We ran transition-state theory on HSE06-D3(BJ)//r2SCAN+rVV10 on MoO2Cl2 adsorbed on a full inhibitor layer of (dimethylamino)trimethylsilane (bound by SiMe3(NMe2) + F* → C2H6N* + SiC3H9F; 2.5 per nm²) on a-HfO2 surface covered with fluorine at 6.7 atoms/nm² (cell footprint 1.19 nm², gas pressure set to 10 Pa) (remark: not checked against measurements; one patch of a glass that a learned potential made; the slab has a lower form; with estimated vibrations) and found that its log10(equilibrium coverage) of the molecularly adsorbed species at 400 °C, as a fraction of sites and with reactions neglected is -4.1.
When HfCl4 adsorbed on a full inhibitor layer of butanethiol (bound by BuSH → C4H9S* + ½ H2; 5.3 per nm²), less one molecule per cell, on 0.50 ML O/W(110) in the (2×1) phase (3-fold hollow sites) (cell footprint 1.70 nm², gas pressure set to 10 Pa) is calculated with transition-state theory on optB88-vdW//r2SCAN+rVV10 (remark: not checked against measurements; the adsorbed precursor has a lower state, perhaps behind a barrier; the reference layer relaxed to a lower form; with estimated vibrations), the log10(equilibrium coverage) of the molecularly adsorbed species at 250 °C, as a fraction of sites and with reactions neglected is -7.1.